{"formula": "orthorhombic Al2Cu", "sg": "Pmmm", "case": "(110) slab, film thickness 4.3 Å", "xc": "AM05", "remark": "doubtful: it includes the strain energy of another functional's geometry", "E_surf [J/m2]": 1.23}
{"formula": "B2 iron rhodium", "sg": "Pm-3m", "case": "(110) slab, film thickness 10.5 Å", "xc": "DFT-LDA", "remark": "doubtful: it includes the strain energy of another functional's geometry", "E_surf [J/m2]": 2.45}
{"formula": "tetragonal GeHfN8Si4", "sg": "I-4", "xc": "GFN1-xTB (tight binding)", "bulk modulus K [GPa]": 172}
{"formula": "cubic Pt3V", "sg": "Pm-3m", "case": "W replacing vanadium (W_V), sublattice concentration 1/8", "xc": "r2SCAN meta-GGA", "remark": "doubtful: it includes the strain energy of another functional's geometry", "ΔE_sub [eV]": 1.24}
{"formula": "rhombohedral AlAsGaSb", "sg": "R3m", "xc": "DFT (PBE)", "remark": "doubtful: the cell and its end members may not have kept one structure", "E_mix (ref. GaAlSb2 and GaAlAs2, both R3m) [meV/atom]": 22.10}
{"formula": "TiSi", "sg": "Cmmm", "case": "(010) surface, 12.4 Å film", "xc": "LDA (VWN)", "remark": "doubtful: it includes the strain energy of another functional's geometry", "E_surf [J/m2]": 1.52}
{"formula": "monoclinic Be12Ti", "sg": "C2/m", "case": "neutral Be vacancy (V_Be) (10-fold site), simulation box of 26 atoms", "xc": "DFT (PBE)", "DOS near E_F (about ±0.4 eV) [states/eV per atom]": 0.222}
{"formula": "orthorhombic Si4TiV", "sg": "Amm2", "xc": "MACE-MPA-0 (machine-learned potential)", "E_form [eV atom⁻¹]": -0.44}